Calculated properties

We ran HSE06 on a sheet of Zr2N2ClBr (R3m) (2 layers) (remark: doubtful) and found that its electron affinity is 4.75 eV.

We ran HSE06@PBE on a 2D slab of Sb4Se3Te3 (Cm, no. 8) (layer number N = 1) (remark: doubtful) and found that its electron affinity is 4.10 eV.

We ran PBE0@PBE on a 2D slab of beta-GaSe (layer number N = 1) and found that its electron affinity is 3.10 eV. Experiment gives GaSe (phase not stated) an electron affinity of 3.35 eV.

When the (100) face of AlIn2Cu3O6 (C2/m, no. 12) (21.4 Å slab) is calculated with PBE, the electron affinity is 5.48 eV.

We ran PBEsol on the (11-20) face of ZnCdTe2 (P3m1, no. 156) (13.3 Å slab) and found that its electron affinity is 3.75 eV.

When a 2D slab of Zr2Hf3S10 (C2/m, no. 12) (2L) is calculated with rev-vdW-DF2, the electron affinity is 5.47 eV.

We ran r2SCAN on the (100) face of Sn3Se2Te (Immm, no. 71) (8.7 Å slab) and found that its electron affinity is 3.86 eV.

When a 2D slab of Sb4Se3S3 is calculated with LDA, the electron affinity is 4.46 eV.

We ran PBEsol on a neutral In vacancy in a sheet of InGaS2 (36-atom cell) (remark: doubtful) and found that its electron affinity is 6.19 eV.

When Br substituting for I in a sheet of MgI2 (1 in 24) is calculated with HSE06, the electron affinity is 2.55 eV.

We ran PBE+D3 on a sheet of AsSbSe2Te (R3m) (3 layers) (remark: doubtful) and found that its electron affinity is 4.91 eV.

When the (11-20) face of VGaC2 (P63mc, no. 186) (6.6 Å slab) is calculated with revPBE, the electron affinity is 3.46 eV.

We ran PBE+D4 on the (001) face of Na2S (Pnma, no. 62) (4.2 Å slab) and found that its electron affinity is 1.44 eV.

When the (11-20) surface of delafossite CuGaO2 (R-3m) (7.4 Å film) is calculated with optB88-vdW, the electron affinity is 4.37 eV.

When the (110) face of periclase (MgO) (22.3 Å slab) is calculated with r2SCAN, the electron affinity is 2.07 eV. In the lab, MgO (rocksalt, Fm-3m) shows an electron affinity of 0.85 eV (300 K).

We ran revPBE on the (11-20) face of GaAgO2 (P3m1, no. 156) (9.6 Å slab) (remark: doubtful: the cells may differ in a second way, such as a distortion that only some of them made, so their differences needn't come from the stated change) and found that its electron affinity is 5.59 eV.